DFT results

A Ga atom (bonded to 4 O; 3.83 Å from the defect) at an O vacancy holding one H (charge -1; as H on metal; the missing O was bonded to 4 In; nearest metals In at 1.9 Å, In at 2.4 Å, In at 2.7 Å, In at 2.9 Å and In at 3.5 Å) in amorphous InGaZnO_x (In/Ga/Zn molar ratio 2/1/1) was studied in r²SCAN (remark: not checked against measurements; a learned potential made the glass; it may ionize in a larger cell; metals trap two of the electrons, and in HSE06 such forms are almost never as stable as charge +1; without the cell's charged background, about 0.2 eV higher per unit of positive charge; with the core hole its sign may differ), where its initial-state chemical shift of the Ga 1s binding energy from its mean in the defect-free film equals 0.36 eV and its initial-state Ga 1s core-level shift (CLS) from the same atom's binding energy in the pristine structure equals 0.02 eV.
Within r²SCAN, a Ga atom (bonded to 4 O; 3.92 Å from the defect) at an O vacancy (charge 0; the missing O was bonded to 1 In, 1 Ga and 1 Zn; nearest metals In at 1.7 Å, Zn at 2.0 Å, Ga at 2.1 Å, Zn at 2.8 Å and Ga at 3.1 Å) in a-InGaZnO₄ (cooling rate 3 K/ps) (remark: not checked against measurements; a learned potential made the glass; it may ionize in a larger cell; with the core hole its sign may differ) is found to have an initial-state chemical shift of the Ga 1s binding energy from its mean in the defect-free film of -0.05 eV and an initial-state Ga 1s core-level shift (CLS) from the same atom's binding energy in the pristine structure of -0.02 eV.
Within r²SCAN, a Ga atom (neighbours O at 1.86, 1.92 and 1.94 Å; H at 1.54 Å; nearest metal Ga at 3.16 Å; 1.54 Å from the defect) at an O vacancy holding one H (charge +1; as H on metal; the missing O was bonded to 3 Ga; nearest metals Ga at 1.7 Å, Ga at 2.5 Å, Ga at 2.6 Å, Ga at 3.6 Å and Ga at 3.6 Å) in amorphous Ga₂O₃ (remark: not checked against measurements; a learned potential made the glass; includes a lasting rearrangement of the glass; without the cell's charged background, about 0.2 eV higher per unit of positive charge; with the core hole its sign may differ) is found to have an initial-state chemical shift of the Ga 1s binding energy from its mean in the defect-free film of 0.13 eV and an initial-state Ga 1s core-level shift (CLS) from the same atom's binding energy in the pristine structure of -0.26 eV.
Within r²SCAN, a Ga atom (neighbours O at 1.82, 1.84 and 1.86 Å; H at 1.67 Å; nearest metal Zn at 2.96 Å; 1.67 Å from the defect) at an O vacancy holding one H (charge -1; as H on metal; the missing O was bonded to 1 In, 1 Ga and 2 Zn; nearest metals Ga at 1.9 Å, Zn at 2.0 Å, Zn at 2.3 Å, In at 2.9 Å and Zn at 3.5 Å) in amorphous In-Ga-Zn oxide (In:Ga:Zn = 1:3:6) (remark: not checked against measurements; a learned potential made the glass; it may ionize in a larger cell; metals trap two of the electrons, and in HSE06 such forms are almost never as stable as charge +1; without the cell's charged background, about 0.2 eV higher per unit of positive charge; with the core hole its sign may differ) is found to have an initial-state chemical shift of the Ga 1s binding energy from its mean in the defect-free film of 0.62 eV and an initial-state Ga 1s core-level shift (CLS) from the same atom's binding energy in the pristine structure of 0.64 eV.
Within r²SCAN, a Ga atom (bonded to 4 O; 3.23 Å from the defect) at interstitial H (charge +1; as a hydroxyl; nearest metals Zn at 2.5 Å, Zn at 2.5 Å, Zn at 2.6 Å, Zn at 2.7 Å and Ga at 3.2 Å) in amorphous InGaZnO_x (In/Ga/Zn molar ratio 1/1/4) (remark: not checked against measurements; a learned potential made the glass; without the cell's charged background, about 0.2 eV higher per unit of positive charge; with the core hole its sign may differ) is found to have an initial-state chemical shift of the Ga 1s binding energy from its mean in the defect-free film of 0.19 eV and an initial-state Ga 1s core-level shift (CLS) from the same atom's binding energy in the pristine structure of 0.12 eV.
A Ga atom (bonded to 4 O; 3.22 Å from the defect) at interstitial H (charge -1; as a hydroxyl; nearest metals Zn at 2.3 Å, Ga at 2.5 Å, Zn at 2.6 Å, In at 2.8 Å and Zn at 2.9 Å) in amorphous InGaZnO_x (In/Ga/Zn molar ratio 4/2/3) was studied in r²SCAN (remark: not checked against measurements; a learned potential made the glass; it may ionize in a larger cell; metals trap two of the electrons, and in HSE06 such forms are almost never as stable as charge +1; includes a lasting rearrangement of the glass; without the cell's charged background, about 0.2 eV higher per unit of positive charge; with the core hole its sign may differ), where its initial-state chemical shift of the Ga 1s binding energy from its mean in the defect-free film equals -0.26 eV and its initial-state Ga 1s core-level shift (CLS) from the same atom's binding energy in the pristine structure equals 0.10 eV.
Within r²SCAN, a Ga atom (with a share of the trapped electrons; neighbours O at 1.89, 1.91 and 2.02 Å; nearest metal Ga at 2.43 Å; 3.52 Å from the defect) at interstitial H (charge -1; as a hydroxyl; nearest metals Ga at 2.5 Å, In at 2.6 Å, Ga at 2.7 Å, Ga at 3.0 Å and Ga at 3.1 Å) in amorphous In-Ga-O with In:Ga = 1:5 (remark: not checked against measurements; a learned potential made the glass; metals trap two of the electrons, and in HSE06 such forms are almost never as stable as charge +1; without the cell's charged background, about 0.2 eV higher per unit of positive charge; with the core hole its sign may differ) is found to have an initial-state chemical shift of the Ga 1s binding energy from its mean in the defect-free film of -0.27 eV and an initial-state Ga 1s core-level shift (CLS) from the same atom's binding energy in the pristine structure of -0.48 eV.
A Ga atom (neighbours O at 1.84, 1.84 and 1.90 Å; H at 1.58 Å; nearest metal In at 3.00 Å; 1.58 Å from the defect) at an O vacancy holding one H (charge -1; as H on metal; the missing O was bonded to 2 In and 1 Ga; nearest metals In at 1.4 Å, In at 1.8 Å, Ga at 2.3 Å, Zn at 3.4 Å and Zn at 3.4 Å) in amorphous InGaZnO_x (In/Ga/Zn molar ratio 1/3/2) was studied in r²SCAN (remark: not checked against measurements; a learned potential made the glass; metals trap two of the electrons, and in HSE06 such forms are almost never as stable as charge +1; without the cell's charged background, about 0.2 eV higher per unit of positive charge; with the core hole its sign may differ), where its initial-state chemical shift of the Ga 1s binding energy from its mean in the defect-free film equals -0.13 eV and its initial-state Ga 1s core-level shift (CLS) from the same atom's binding energy in the pristine structure equals 0.23 eV.
A Ga atom (bonded to 4 O; 3.30 Å from the defect) at an O vacancy holding two H (charge +2; as one H on metal and a hydroxyl; the missing O was bonded to 3 Ga; nearest metals Ga at 1.6 Å, Ga at 2.0 Å, Ga at 2.3 Å, Zn at 3.1 Å and Ga at 3.2 Å) in amorphous Ga-Zn-O with Ga:Zn = 2:1 was studied in r²SCAN (remark: not checked against measurements; a learned potential made the glass; without the cell's charged background, about 0.2 eV higher per unit of positive charge; with the core hole its sign may differ), where its initial-state chemical shift of the Ga 1s binding energy from its mean in the defect-free film equals 0.26 eV and its initial-state Ga 1s core-level shift (CLS) from the same atom's binding energy in the pristine structure equals 0.22 eV.
A Ga atom (with a share of the trapped electrons; neighbours O at 1.85, 1.93 and 1.94 Å; nearest metal In at 2.71 Å; 1.51 Å from the defect) at an O vacancy (charge 0; the missing O was bonded to 1 In and 2 Ga; nearest metals Ga at 1.5 Å, In at 1.9 Å, Ga at 2.4 Å, Ga at 2.7 Å and Ga at 3.5 Å) in amorphous In-Ga oxide (In:Ga = 3:1) was studied in r²SCAN (remark: not checked against measurements; a learned potential made the glass; with the core hole its sign may differ), where its initial-state chemical shift of the Ga 1s binding energy from its mean in the defect-free film equals -0.04 eV and its initial-state Ga 1s core-level shift (CLS) from the same atom's binding energy in the pristine structure equals 0.33 eV.
Within r²SCAN, a Ga atom (bonded to 5 O; to 4 O without the defect; 3.98 Å from the defect) at interstitial H (charge -1; as H on metal; nearest metals Ga at 1.6 Å, Ga at 2.5 Å, In at 2.7 Å, Ga at 2.9 Å and Ga at 3.4 Å) in amorphous InGaZnO_x (In/Ga/Zn molar ratio 1/4/1) (remark: not checked against measurements; a learned potential made the glass; usually not the lowest form at this charge; without the cell's charged background, about 0.2 eV higher per unit of positive charge; with the core hole its sign may differ) is found to have an initial-state chemical shift of the Ga 1s binding energy from its mean in the defect-free film of -0.59 eV and an initial-state Ga 1s core-level shift (CLS) from the same atom's binding energy in the pristine structure of -0.20 eV.
A Ga atom (bonded to 4 O; 2.93 Å from the defect) at interstitial H (charge -1; as a hydroxyl; nearest metals Zn at 2.5 Å, In at 2.7 Å, Ga at 2.7 Å, Ga at 2.9 Å and Ga at 3.0 Å) in amorphous InGaZnO_x (In/Ga/Zn molar ratio 2/1/2) was studied in r²SCAN (remark: not checked against measurements; a learned potential made the glass; it may ionize in a larger cell; metals trap two of the electrons, and in HSE06 such forms are almost never as stable as charge +1; includes a lasting rearrangement of the glass; without the cell's charged background, about 0.2 eV higher per unit of positive charge; with the core hole its sign may differ), where its initial-state chemical shift of the Ga 1s binding energy from its mean in the defect-free film equals 0.14 eV and its initial-state Ga 1s core-level shift (CLS) from the same atom's binding energy in the pristine structure equals 0.19 eV.
Within r²SCAN, a Ga atom (bonded to 4 O; to 5 O without the defect; 3.72 Å from the defect) at an O vacancy (charge 0; the missing O was bonded to 2 In and 2 Ga; nearest metals Ga at 1.8 Å, In at 1.8 Å, Ga at 2.2 Å, In at 2.8 Å and Ga at 3.5 Å) in amorphous In-Ga oxide (In:Ga = 1:2) (remark: not checked against measurements; a learned potential made the glass; includes a lasting rearrangement of the glass; with the core hole its sign may differ) is found to have an initial-state chemical shift of the Ga 1s binding energy from its mean in the defect-free film of 0.00 eV and an initial-state Ga 1s core-level shift (CLS) from the same atom's binding energy in the pristine structure of 0.46 eV.
A Ga atom (neighbours O at 1.86, 1.87, 1.88 and 1.93 Å; nearest metal Ga at 2.89 Å; 2.59 Å from the defect) at an O vacancy (charge +2; the missing O was bonded to 1 In and 2 Ga; nearest metals Ga at 2.0 Å, In at 2.4 Å, Ga at 2.6 Å, Zn at 2.6 Å and In at 3.2 Å) in amorphous InGaZnO_x (In/Ga/Zn molar ratio 1/2/1) was studied in r²SCAN (remark: not checked against measurements; a learned potential made the glass; includes a lasting rearrangement of the glass; without the cell's charged background, about 0.2 eV higher per unit of positive charge; with the core hole its sign may differ), where its initial-state chemical shift of the Ga 1s binding energy from its mean in the defect-free film equals 0.64 eV and its initial-state Ga 1s core-level shift (CLS) from the same atom's binding energy in the pristine structure equals 0.33 eV.
A Ga atom (bonded to 5 O; 3.24 Å from the defect) at an O vacancy holding one H (charge -1; as H on metal; the missing O was bonded to 3 In; nearest metals In at 1.7 Å, In at 1.9 Å, In at 2.4 Å, Ga at 3.4 Å and In at 3.4 Å) in amorphous In-Ga-O with In:Ga = 1:1 was studied in r²SCAN (remark: not checked against measurements; a learned potential made the glass; metals trap two of the electrons, and in HSE06 such forms are almost never as stable as charge +1; without the cell's charged background, about 0.2 eV higher per unit of positive charge; with the core hole its sign may differ), where its initial-state chemical shift of the Ga 1s binding energy from its mean in the defect-free film equals -0.22 eV and its initial-state Ga 1s core-level shift (CLS) from the same atom's binding energy in the pristine structure equals 0.09 eV.
Within r²SCAN, a Ga atom (bonded to 5 O; 3.21 Å from the defect) at an O vacancy holding one H (charge -1; as H on metal; the missing O was bonded to 1 In and 2 Ga; nearest metals Ga at 2.0 Å, In at 2.1 Å, Ga at 2.2 Å, Ga at 2.6 Å and Ga at 3.4 Å) in amorphous InGaZnO_x (In/Ga/Zn molar ratio 2/3/1) (remark: not checked against measurements; a learned potential made the glass; it may ionize in a larger cell; metals trap two of the electrons, and in HSE06 such forms are almost never as stable as charge +1; without the cell's charged background, about 0.2 eV higher per unit of positive charge; with the core hole its sign may differ) is found to have an initial-state chemical shift of the Ga 1s binding energy from its mean in the defect-free film of -0.20 eV and an initial-state Ga 1s core-level shift (CLS) from the same atom's binding energy in the pristine structure of 0.14 eV.